Simulation summary

According to r²SCAN with independent particles and HSE06's gap, La<sub>2</sub>Hf<sub>4</sub>O<sub>11</sub> in Cm, monoclinic (gap: HSE06, wavelength: 589, thickness: 500) has an ε<sub>∞</sub> (IPA) of 4.22.
According to r²SCAN+rVV10, cotunnite-type CaCl<sub>2</sub> has a theoretical density of 2.72 g/cm^3, an energy above the lowest-energy combination of other phases of 33 meV atom⁻¹ and a cohesive energy (E<sub>coh</sub>) of 4.39 eV per atom. As measured, CaCl2 (Pnnm) has a density of 2.1 g/cm³ (298 K) and a cohesive energy of 296 kcal/mol.